Compound  Case  Theory  d(O–H) of the new bond in the product [Å]
OH-terminated SiO$_2$(101) (α-cristobalite, single silanols, 4.9 OH nm⁻²)  etch step (*O)SiCl3 + HF(g) → *OH + SiCl3F(g) (HF breaking the last Si-O back bond; once the site has reacted with 2 HCl), computational cell spanning 1.63 nm² in the surface plane  r²SCAN+rVV10  0.98